DFT results

| Formula | Space group | System | Method | Result | lab value |
|---|---|---|---|---|---|
| ordered Hf0.75Ti0.25N | R-3m | - | PBEsol | crystal density 12.23 g/cc; mean distance to the closest neighbouring atom 2.206 angstrom; cell length a 3.136 angstrom; cell parameter along the c axis 30.58 angstrom; average distance from the Hf site to its 6 nearest neighbors 2.229 angstrom | - |
| LaFeSe3 (lanthanum iron selenide) | Pm-3m | - | PBE | crystal density 6.307 g/cc; mean distance to the closest neighbouring atom 2.623 angstrom; cell length a 4.844 angstrom; average distance from the Se site to its 2 nearest neighbors 2.422 angstrom | - |
| rock-salt SnSe | - | biaxial ε∥ = +0.75%, (001) plane | rev-vdW-DF2 | crystal density 5.918 g/cc; mean distance to the closest neighbouring atom 3.010 angstrom; minimum first-shell distance around Sn 3.010 angstrom; first-shell Sn bond distance (max.) 3.036 angstrom; strain along the (001) plane normal -0.108 % | unstrained SnSe (Pnma): density = 6.179 g/cm³ (273 K) |
| HfNbFe4 | F-43m | - | PBE | crystal density 10.04 g/cc; mean distance to the closest neighbouring atom 2.574 angstrom; cell length a 6.891 angstrom; average distance from the Hf site to its 16 nearest neighbors 2.889 angstrom | - |
| Sr2YInSe5 (strontium yttrium indium selenide) | Cmc21 | - | PBEsol | crystal density 5.334 g/cc; mean distance to the closest neighbouring atom 2.775 angstrom; cell length a 4.148 angstrom; b-axis length 18.08 angstrom; cell parameter along the c axis 12.85 angstrom; average distance from the Sr site to its 8 nearest neighbors 3.236 angstrom | - |
| CuAu-type In0.5Ga0.5P | - | - | PBEsol | crystal density 4.521 g/cc; mean distance to the closest neighbouring atom 2.417 angstrom; cell length a 3.989 angstrom; cell parameter along the c axis 5.691 angstrom; average distance from the P site to its 4 nearest neighbors 2.452 angstrom | - |
| KNaH4N2 | Pm | - | LDA | crystal density 1.820 g/cc; mean distance to the closest neighbouring atom 1.394 angstrom; b-axis length 3.474 angstrom; cell parameter along the c axis 5.708 angstrom; lattice parameter β (conventional cell) 98.97 °; average distance from the Na site to its 11 nearest neighbors 2.730 angstrom | - |
| wurtzite MgTe | P63mc | - | PBEsol | crystal density 3.784 g/cc; mean distance to the closest neighbouring atom 2.786 angstrom; cell length a 4.559 angstrom; cell parameter along the c axis 7.408 angstrom; average distance from the Mg site to its 4 nearest neighbors 2.787 angstrom | density = 3.85 g/cm³ (wurtzite), a = 4.53, c = 7.36 Å (wurtzite (B4)) |
| SbSe2F | Amm2 | - | PBEsol | crystal density 3.724 g/cc; mean distance to the closest neighbouring atom 2.363 angstrom; cell length a 4.327 angstrom; b-axis length 9.638 angstrom; cell parameter along the c axis 12.78 angstrom; mean first-shell distance ⟨R⟩ for the Sb site 2.429 angstrom | - |
| HfNbB2 | Pmn21 | - | PBEsol | crystal density 10.20 g/cc; mean distance to the closest neighbouring atom 2.138 angstrom; cell length a 3.152 angstrom; b-axis length 6.318 angstrom; cell parameter along the c axis 4.792 angstrom; average distance from the Nb site to its 6 nearest neighbors 2.415 angstrom | - |
| Ga4PAs3 | Pmm2 | - | r²SCAN | crystal density 5.026 g/cc; mean distance to the closest neighbouring atom 2.409 angstrom; cell length a 3.966 angstrom; b-axis length 7.937 angstrom; cell parameter along the c axis 5.612 angstrom; average distance from the Ga site to its 4 nearest neighbors 2.430 angstrom | - |
| Sb | P4/mmm | - | PBEsol | crystal density 7.035 g/cc; mean distance to the closest neighbouring atom 3.047 angstrom; cell length a 3.071 angstrom; cell parameter along the c axis 3.047 angstrom; average distance from the Sb site to its 6 nearest neighbors 3.063 angstrom | Sb (A7, R-3m): density = 6.62 g/cm³ |